Dissolved Li in NbN in P-6m2 (rich limits set by the pure elements or spontaneous vacancies, ignoring other compounds) was studied in PBEsol on r2SCAN geometries (remark: the same calculation in r2SCAN missed its lab check), where its equilibrium activation energy Q for diffusion via Nb vacancies in the Nb-rich limit, measured from its lowest-energy site equals 5.40 eV and its equilibrium activation energy for diffusion by the Nb vacancy mechanism, relative to its most stable site (N-rich limit) equals 2.74 eV.

Within r²SCAN, Li_Zn-H_i in zinc(II) selenide (charge 0, C3v symmetry, local vibrational mode: the 3rd highest of 3, a bend or wag of H across its bond to Se, 2-fold degenerate) (remark: the cell may be too small; less sure, as it changed much with one k-point) is found to have a Δω_harm (H→D at the defect) of -102.7 cm^-1, a harmonic H/D frequency ratio with the defect's H replaced by D of 1.345 and a harmonic isotope shift for ⁷Li → ⁶Li substitution at the defect Li site of 1.9 cm^-1.

Within HSE06, O on N's site near the interface of pseudomorphic Al0.25Ga0.75N on GaN(0001) (4.2 Å into the GaN from interface 1, the Ga face, (0001), of GaN against Al0.25Ga0.75N) (remark: one site in one model; shallow levels aren't counted) is found to have a stable charge state q for EF anywhere in the GaN band gap of 1 e.

An O atom (bonded to 4 Zn; 3.51 Å from the defect) at interstitial H (charge -1; as a hydroxyl; nearest metals Ga at 2.2 Å, Ga at 2.5 Å, Zn at 2.6 Å, Zn at 2.6 Å and Zn at 2.9 Å) in amorphous Ga-Zn mixed oxide with a molar Ga-to-Zn ratio of 1:5 was studied in HSE06 on r2SCAN geometries (remark: such values missed their lab check; a learned potential made the glass; it may ionize in a larger cell; metals trap two of the electrons, and in HSE06 such forms are almost never as stable as charge +1), where its ¹⁷O quadrupolar coupling constant C_Q equals -3.03 MHz.

Within ωB97M-V/SMD//B3LYP-D4, solution-phase Si–Cl scission by HF (halogen-etched silicon model cluster Si(SiH3)3–Cl, water as solvent) (1 further explicit water, etchant at 1 mol/L, associative path) (remark: this method missed its lab check; the change with temperature is unreliable) is found to have an activation free energy at 80 °C (largest rise from the reactants or any earlier minimum) of 50.6 kJ mol⁻¹ and a common logarithm of the transition-state theory (TST) rate per bond per second in 1 molar etchant at 80 °C of 5.4.

SiGe (F-43m) with Mn replacing 1.56% of the Si atoms (3.7×10²⁰ cm⁻³) (ordered alloy, periodic array of neutral dopants, at the undoped r2SCAN lattice) was studied in r²SCAN (remark: not checked against measurements), where its mean lattice strain Δa/a on cell relaxation equals 0.050 %, its solute lattice expansion coefficient (linear strain per solute number density) equals 1.37 Å^3 and its theoretical energy gap change attributable purely to doping-induced lattice strain equals 0.002 eV.

An In atom (with a share of the trapped electrons; neighbours O at 2.12, 2.23, 2.33, 2.47 and 2.53 Å; nearest metal In at 3.02 Å; 4.18 Å from the defect) at interstitial H (charge -1; as a hydroxyl; nearest metals Zn at 2.4 Å, Zn at 2.5 Å, Ga at 2.9 Å, Ga at 3.2 Å and In at 3.3 Å) in non-crystalline In–Ga–Zn oxide with [In]:[Ga]:[Zn] = 3:1:2 was studied in HSE06 on r2SCAN geometries (remark: such values missed their lab check, which had only other elements; a learned potential made the glass; it may ionize in a larger cell; metals trap two of the electrons, and in HSE06 such forms are almost never as stable as charge +1; includes a lasting rearrangement of the glass), where its ¹¹⁵In nuclear quadrupole coupling constant (C_Q) equals -381 MHz and its EFG asymmetry parameter η equals 0.48.

tin-doped tetragonal-phase ZrO2 (P42/nmc), doping level 6.25% of cation sites (clamped to the polar phase's (001) plane at 0% biaxial strain, in its own lowest orientation, one quasi-random Zr30Sn2O64 cell) was studied in PBEsol (remark: not checked against measurements), where its one third of the trace of the optical dielectric tensor equals 5.51.

N_O-V_In in c-indium sesquioxide (on the In site with 6 O neighbours at a mean 2.19 Å, net spin 0 μB at charge +2 and 1 μB at charge +1) was studied in HSE06 (remark: it has rearranged away from the named sites; one charge is never the lowest (negative U); such values missed their lab check), where its relaxation energy in charge state +2, from the equilibrium geometry of charge state +1 equals 1.52 eV, its S (q = +2, from the q = +1 geometry) equals 41, its effective vibrational quantum ħΩ at charge +2 along the generalized coordinate Q between charge states +2 and +1 equals 34 meV and its effective vibrational quantum ħΩ at charge +1 along the generalized coordinate Q between charge states +2 and +1 equals 37 meV.

Within r²SCAN, a Si dangling bond (backed by two Si and one O) near the interface of SiO2 on Si0.75Ge0.25(001) strained to Si (0.7 Å into the Si0.75Ge0.25 from interface 2, total charge +1, reaction: Si-F → bare Si + F in a nearby bond) (remark: one path at one site in one model; more than one step, with one saddle converged; not checked against measurements) is found to have a transition-state energy relative to the neutral passivated site and a hole at the Si0.75Ge0.25 valence-band maximum of 3.13 eV.

Within G0W0@ωB97X-D3(BJ)//ωB97X-D3(BJ), gaseous GeMeCl2 (name: dichloro(methyl)germanium) (remark: not checked against measurements) is found to have an electron binding energy of occupied level 13, numbered downward from the highest with degenerate levels taken together of 23.3 eV, an electron binding energy of occupied level 14, numbered downward from the highest with degenerate levels taken together of 24.7 eV and an electron binding energy of occupied level 15, numbered downward from the highest with degenerate levels taken together of 25.4 eV.

A C atom (bonded to 3 H and N) of intact adsorbed MeNH2 on bare Ir(111) (coverage 0.98 per nm²) was studied in r2SCAN+rVV10, where its internuclear distance of the carbon-hydrogen bond equals 1.09 Å, its internuclear distance of the carbon-nitrogen bond equals 1.48 Å and its Δz above the uppermost heavy atom of the adsorbate-free surface equals 3.0 Å.